| Formula | Space group | Case | Functional | Remark | Result |
|---|---|---|---|---|---|
| 4H-SiC | - | O interstitial defect complexed with a Sc atom occupying a Si lattice site (O_{i}–Sc_{Si}), 4H polytype, charge 0, spin 1/2, on the quasi-cubic site of Si, about Cs symmetry, nucleus: C with 4 Si at 1.88 to 1.89 Å, 2.87 Å from the atom with the most spin, mean of 2 alike | r²SCAN on HSE06 geometries | - | N↑ − N↓ in the atom's Voronoi cell 0.044 electrons |
| wurtzite AlN | P63mc | Y on Al's site next to Y on Al's site, charge -1, spin 1/2, about Cs symmetry, nucleus: Al with 4 N at 1.79 to 1.92 Å, 3.28 Å from the atom with the most spin | r²SCAN on HSE06 geometries | - | N↑ − N↓ in the atom's Voronoi cell 0.004 electrons |
| ferroelectric orthorhombic HfO2 | - | H interstitial defect complexed with a Sr atom occupying a Hf lattice site (H_{i}–Sr_{Hf}), charge 0, spin 1/2, about C1 symmetry, nucleus: Hf with 7 O at 2.02 to 2.24 Å, 3.1 Å from the atom with the most spin | HSE06 | this charge is never the stable one; the electron may be partly the host's own | N↑ − N↓ in the atom's Voronoi cell -0.005 electrons; integrated d spin density inside the atomic PAW sphere -0.004 electrons |
| ordered Hf0.5Zr0.5O2 | Pc | W atom occupying a Hf lattice site complexed with a La atom occupying a Zr lattice site (W_{Hf}–La_{Zr}), polar orthorhombic phase, Hf and Zr in alternate (001) planes, charge 0, spin 1/2, about C1 symmetry, nucleus: Zr with 7 O at 2.03 to 2.26 Å, 3.48 Å from the atom with the most spin | r²SCAN on HSE06 geometries | - | N↑ − N↓ in the atom's Voronoi cell 0.004 electrons |